First-principles data

Formula & Symmetry & Case & Method & Remark & Valence band maximum below the vacuum level [eV] & measured \\
\hline
SrH$_{2}$ & - & (111)-oriented film, about 10 Å thick, with Cl for the outermost H & GGA-PBE & - & 6.44 & - \\
trigonal LaYO$_{3}$(11-20) & P-3m1, No. 164 & 3.8 Å film & r²SCAN & - & 4.45 & - \\
Al$_{2}$TeSe & - & 2D slab & r²SCAN & doubtful & 5.59 & - \\
monoclinic Sc$_{4}$SeTe$_{5}$ & Cm, No. 8 & 2D slab, 1 layer & rev-vdW-DF2 & - & 5.53 & - \\
BeZn3S3Se & P3m1 & (11-20) surface, 7.5 Å film & PBE+D3(BJ) & - & 5.95 & - \\
monoclinic InAl$_{2}$AsSb$_{2}$(010) & Cm, No. 8 & 6.6 Å film & r²SCAN & - & 5.13 & - \\
beta-Y$_{2}$Si$_{2}$O$_{7}$(110) & C2/m, No. 12 & 16.1 Å film & GGA-PBEsol & - & 6.41 & - \\
InGaSe2 & P-3m1 & sheet, 3 layers & HSE & doubtful & 5.95 & - \\
β-Si$_{3}$N$_{4}$(0001) & - & 7.3 Å film & DFT-LDA & - & 6.20 & - \\
trigonal Al$_{2}$GaP$_{2}$As(11-20) & P3m1, No. 156 & 7.8 Å film & PW91 & - & 5.52 & - \\
wurtzite-derived ZnSiN$_{2}$(100) & - & 5.2 Å film & HSE06@PBE & - & 6.52 & - \\
t-HfO$_{2}$(100) & - & 7.2 Å film & GGA-PBE & - & 5.83 & - \\
trigonal HfSSe & P3m1, No. 156 & 2D slab, 1 layer & HSE06@PBE & - & 6.18 & - \\
wurtzite AlSb(11-20) & P6$_{3}$mc, No. 186 & 13.0 Å film & GGA-PBEsol & - & 4.93 & AlSb (F-43m): ionisation energy = 5.2 eV \\
M'-type YTaO$_{4}$(010) & - & 10.8 Å film & GGA-PBEsol & - & 7.62 & - \\
monoclinic Mo$_{2}$S$_{3}$Se & C2/m, No. 12 & 2D slab, 2 layers & DFT-LDA & - & 5.27 & - \\